1. NH3 on the Si-terminated PtSi(011) surface (axes b < a < c): rev-vdW-DF2 ZPE change on adsorption 0.12 eV, Bader net charge Q_ads 0.03 e, adsorption-induced work function change at a coverage of one adsorbate per 1.58 nm² -0.80 eV, highest-frequency harmonic mode of the adsorbate 3383 cm-1
2. BCl3 adsorbed on Rh(111): rev-vdW-DF2 ZPE change on adsorption -0.01 eV, Bader net charge Q_ads -0.26 e, adsorption-induced work function change at a coverage of one adsorbate per 1.01 nm² -0.15 eV, highest-frequency harmonic mode of the adsorbate 589 cm-1
3. BHBr2 adsorbed on Mo(321): rev-vdW-DF2 ZPE change on adsorption -0.01 eV, Bader net charge Q_ads -0.86 e, adsorption-induced work function change at a coverage of one adsorbate per 1.11 nm² -0.08 eV, highest-frequency harmonic mode of the adsorbate 2029 cm-1
4. MoF4* on tetragonal MoSi2(110) (Mo/Si termination): rev-vdW-DF2 ZPE change on adsorption 0.05 eV, Bader net charge Q_ads -1.10 e, adsorption-induced work function change at a coverage of one adsorbate per 1.25 nm² 0.49 eV, highest-frequency harmonic mode of the adsorbate 568 cm-1
5. adsorbed SiO on Ru(10-11): rev-vdW-DF2 ZPE change on adsorption 0.05 eV, Bader net charge Q_ads -0.16 e, adsorption-induced work function change at a coverage of one adsorbate per 0.93 nm² -0.03 eV, highest-frequency harmonic mode of the adsorbate 762 cm-1
6. Ni(tmeda)Cl2 adsorbed on Ni/Si-terminated NiSi(111), tmeda: tetramethylethylenediamine: rev-vdW-DF2 ZPE change on adsorption -0.02 eV, Bader net charge Q_ads -0.63 e, adsorption-induced work function change at a coverage of one adsorbate per 1.54 nm² -1.53 eV, highest-frequency harmonic mode of the adsorbate 3056 cm-1
7. surface-bound SiI4 on silicon-terminated CoSi2(111): rev-vdW-DF2 ZPE change on adsorption 0.01 eV, Bader net charge Q_ads -0.02 e, adsorption-induced work function change at a coverage of one adsorbate per 1.12 nm² -0.19 eV, highest-frequency harmonic mode of the adsorbate 390 cm-1
8. Cu(hfac)(cod) adsorbed on Al-terminated θ-CuAl2(001), cod: 1,5-cyclooctadiene, hfac: hexafluoroacetylacetonate: rev-vdW-DF2 (remark: a bond is so stretched that an adsorbate may be little more than its pieces; some starts fell apart, so it may be short-lived) ZPE change on adsorption -0.06 eV, Bader net charge Q_ads -2.54 e, adsorption-induced work function change at a coverage of one adsorbate per 1.83 nm² -0.27 eV, highest-frequency harmonic mode of the adsorbate 3102 cm-1
9. CH3CH2CH2CH3 adsorbed on Al/Sc-terminated Al3Sc(111): rev-vdW-DF2 ZPE change on adsorption 0 eV, Bader net charge Q_ads -0.10 e, adsorption-induced work function change at a coverage of one adsorbate per 1.16 nm² -0.32 eV, highest-frequency harmonic mode of the adsorbate 3012 cm-1
10. Si-terminated C49-TiSi2(021) slab (cell edges a < c < b) with adsorbed SiBr2: rev-vdW-DF2 (remark: some starts fell apart, so it may be short-lived) ZPE change on adsorption 0.04 eV, Bader net charge Q_ads -0.20 e, adsorption-induced work function change at a coverage of one adsorbate per 1.36 nm² 0.15 eV, highest-frequency harmonic mode of the adsorbate 399 cm-1
11. adsorbed POF3 on Ir(111): rev-vdW-DF2 ZPE change on adsorption -0.01 eV, Bader net charge Q_ads -0.59 e, adsorption-induced work function change at a coverage of one adsorbate per 1.03 nm² 0.46 eV, highest-frequency harmonic mode of the adsorbate 852 cm-1
12. cyclopentadiene (C5H6) on the mixed Co/Si termination of CoSi(100): rev-vdW-DF2 ZPE change on adsorption 0.06 eV, Bader net charge Q_ads -0.66 e, adsorption-induced work function change at a coverage of one adsorbate per 1.17 nm² -0.56 eV, highest-frequency harmonic mode of the adsorbate 3092 cm-1
13. cyclo[CH(SiI3)CHCHCHCH] adsorbed on Si-terminated Mo3Si(110): rev-vdW-DF2 ZPE change on adsorption 0 eV, Bader net charge Q_ads -0.51 e, adsorption-induced work function change at a coverage of one adsorbate per 1.35 nm² -0.28 eV, highest-frequency harmonic mode of the adsorbate 3138 cm-1
14. IrI3/IrAl(110) with mixed Al/Ir termination: rev-vdW-DF2 (remark: some starts fell apart, so it may be short-lived) ZPE change on adsorption 0.02 eV, Bader net charge Q_ads -1.20 e, adsorption-induced work function change at a coverage of one adsorbate per 1.02 nm² -0.46 eV, highest-frequency harmonic mode of the adsorbate 157 cm-1
15. adsorbed AlH3 on W(110): rev-vdW-DF2 ZPE change on adsorption 0.08 eV, Bader net charge Q_ads -0.15 e, adsorption-induced work function change at a coverage of one adsorbate per 1.14 nm² 0.08 eV, highest-frequency harmonic mode of the adsorbate 1897 cm-1
16. Cu(P(CH3)3)Cp adsorbed on Cu(111): rev-vdW-DF2 ZPE change on adsorption -0.03 eV, Bader net charge Q_ads 0.09 e, adsorption-induced work function change at a coverage of one adsorbate per 1.41 nm² -0.92 eV, highest-frequency harmonic mode of the adsorbate 3129 cm-1
17. surface-bound CH3Cl on aluminum-terminated Al3Ti(110): rev-vdW-DF2 ZPE change on adsorption 0.02 eV, Bader net charge Q_ads -0.06 e, adsorption-induced work function change at a coverage of one adsorbate per 1.4 nm² -0.39 eV, highest-frequency harmonic mode of the adsorbate 3090 cm-1
18. AlClI2/CoAl(110) with mixed Al/Co termination: rev-vdW-DF2 (remark: an adsorbate has partly split; some starts fell apart, so it may be short-lived) ZPE change on adsorption 0.01 eV, Bader net charge Q_ads 0.07 e, adsorption-induced work function change at a coverage of one adsorbate per 0.91 nm² -0.11 eV, highest-frequency harmonic mode of the adsorbate 538 cm-1
19. NO/NiAl(110) with mixed Al/Ni termination: rev-vdW-DF2 ZPE change on adsorption 0.04 eV, Bader net charge Q_ads -1.86 e, adsorption-induced work function change at a coverage of one adsorbate per 0.94 nm² 0.11 eV, highest-frequency harmonic mode of the adsorbate 814 cm-1